DFT results

| Formula | System | Theory | ΔE_sub [eV] |
|---|---|---|---|
| Heusler AlCo2Ti | Sr replacing Ti (SrTi), 1 in 8 | r2SCAN | 5.53 |